Computed values

Crystal  Symmetry  Case  Method  Remark  Result  expt.
rutile (O₂Ti)  -  -  HSE06 hybrid DFT  -  calculated band gap 3.4 eV  band gap = 3.0 eV (rutile, bulk)
wolframite-type MnMoO4  P2/c  Fe substituting for Mn, 1 in 4  r2SCAN meta-GGA  not the ground state  net spin moment of the cell 19 μB; largest spin moment on one atom 4.279 μB  -
GeN₄SiSn  Pm  -  r2SCAN meta-GGA  -  mean electron mass 0.29 m_e  -
FO₂RbS(001)  P2₁/m  thickness t = 13.6 Å  PBE+D3(BJ)  doubtful: it includes the strain energy of another functional's geometry  surface energy 0.2 J/m2  -
bcc Ta(001)  -  thickness t = 13.1 Å  DFT (PBEsol)  -  density of states within about 0.2 eV of the Fermi level 0.963 states/eV per atom  -
AlAsInSb(11-20)  R3m  thickness t = 3.9 Å  DFT-LDA  -  electron affinity 4.1 eV  -
beta-N₄Si₃(0001)  -  thickness t = 7.3 Å  r²SCAN+rVV10  -  ionization energy 6.0 eV  -
As₃Br₃Ca₂Si₂  Cm  -  DFT (PBEsol)  -  shortest distance between two atoms 2.297 Å  -
Ga4P3As  Amm2  neutral P vacancy (site 2 of 2), 32-atom cell, from the pure elements  MACE-MPA-0 (machine-learned potential)  -  defect formation energy 2.8 eV  -
wurtzite InSb(10-10)  -  thickness t = 11.9 Å  WC  -  electron affinity 3.8 eV  InSb (F-43m): electron affinity = 4.59 eV (300 K)
NbP  Imm2  Se substituting for P (site 1 of 2), under +0.75% of biaxial strain in the (100) plane, 1 in 18  DFT (PBEsol)  -  substitution energy 0.4 eV  -
CdHgTe₂  -  (11-20) thin film, approx. thickness: 9 Å, orientation: {110} (parent cubic basis), substitution: S for outermost Te  DFT (PBEsol)  -  calculated band gap 0.5 eV  -
In2PAs  Pmm2  neutral P vacancy (site 3 of 3), 24-atom cell, from the pure elements  DFT (PBEsol)  doubtful: it includes the strain energy of another functional's geometry  defect formation energy 2.3 eV  -
Ba2SrP2O8  R-3m  -  DFT (PBEsol)  -  calculated widest gap near the Fermi level 5.498 eV; calculated gap between filled and empty levels 5.498 eV  -
MgO₄Sn₃  I4mm  -  PBEsol+D3  without LO-TO splitting  top optical phonon 558 cm-1  -
GeSi3O8  Immm  (001) surface, 9.1 Å film  DFT-LDA  doubtful: it includes the strain energy of another functional's geometry  surface energy 1.6 J/m2  -